Q: What does GGA-PBE give for Sn substituting for Mg (site 2 of 2) in Mg4GeSiO8 (P3m1) (1 in 8)?
A: The a is 6.268 Å, the unit-cell edge length c is 4.913 Å, the mean dopant-site bond length (CN = 6) is 2.433 Å and the change in cell volume per atom is 7.937 %.

Q: What does GGA-PBE give for Zn2SnGeN4 (Pc)?
A: The a is 5.399 Å, the b-axis lattice constant is 6.670 Å, the unit-cell edge length c is 5.699 Å and the conventional-cell β is 90.06 °.

Task: estimate the LDA result for a substitutional Lu impurity at the La site in LaPd2In (#194) (1/8 substitution).
Answer: mean density of states in a window of roughly ±0.4 eV centred on EF 0.524 states/eV per atom

Task: estimate the GGA-PBE result for WMoSi4 (Cmmm).
Answer: formation energy -0.41 eV per atom

Task: estimate the rev-vdW-DF2 result for a 2D sheet of MoSeTe (#156) (4 ML) (remark: doubtful).
Answer: electron work function 4.35 eV

Q: What does GGA-PBEsol give for GaAlSb2(11-20) (#160) (4.3 Å thin film)?
A: The surface energy is 0.50 J/m2.

Q: What does GGA-PBE give for a (0001) film of TaSi2 (about 9 Å thick, with W for the outermost Ta)?
A: The mean nearest-neighbour distance is 2.552 Å, the vertical distance between the top and bottom atoms is 6.794 Å and the distance from a substituted site to the nearest host atom in the film is 2.455 Å.

Task: estimate the PET-OMat-S (machine-learned potential) result for a neutral In-on-As antisite in In3P2As (Pmm2) (24-atom cell, from the pure elements).
Answer: E_form 2.08 eV

Q: What does MACE-MPA-0 (machine-learned potential) give for Sn3Ge3SeS2Te3 (Cm)?
A: The bulk modulus is 32 GPa.

Q: What does PBE+D3(BJ) give for BiSbSeTe2 (#160)?
A: The formation energy is -0.25 eV per atom.

Q: What does r2SCAN+D3(BJ) give for a substitutional Al impurity at the Mo site in WMoS4 (#59) (12.5% Al doping)?
A: The a is 3.185 Å, the b-axis lattice constant is 12.29 Å, the unit-cell edge length c is 5.519 Å, the mean dopant-site bond length (CN = 6) is 2.403 Å and the change in cell volume per atom is 0.505 %.

Task: estimate the GGA-PBE result for ZrPtSi2 (#26) (remark: doubtful: it includes the strain energy of another functional's geometry).
Answer: formation energy -0.58 eV per atom